Computed values

PBEsol on HSE06 geometries gives a silicon dopant on a hafnium site next to a niobium dopant on a hafnium site in m-HfO₂ (q = 0, S = 1/2, approximately C1 symmetry) a net spin magnetization summed over all Hf sites of 0.10 electrons, a net spin magnetization summed over all Nb sites of 0.67 electrons, a net spin magnetization summed over all O sites of 0.23 electrons and a net spin magnetization summed over all Si sites of 0.00 electrons.
r²SCAN on HSE06 geometries gives Sr on Hf's site next to a vacancy of O in HfZrO4 in Pc (polar orthorhombic phase, Hf and Zr in alternate (001) planes, charge +1, spin 1/2, on the O site with 2 Hf and 1 Zr at a mean 2.11 Å, about C1 symmetry) (remark: this charge is never the stable one) a net spin magnetization summed over all Hf sites of -0.01 electrons, a net spin magnetization summed over all O sites of 1.02 electrons, a net spin magnetization summed over all Sr sites of 0.01 electrons and a net spin magnetization summed over all Zr sites of -0.02 electrons.
HSE06 predicts that an yttrium dopant on a hafnium site next to a nitrogen dopant on an oxygen site in zircon-type HfSiO₄ (net charge 0, S = 1 spin state, roughly Cs-symmetric) has a net spin magnetization summed over all Hf sites of -0.02 electrons, a net spin magnetization summed over all N sites of 1.69 electrons, a net spin magnetization summed over all O sites of 0.32 electrons, a net spin magnetization summed over all Si sites of 0.00 electrons and a net spin magnetization summed over all Y sites of 0.01 electrons.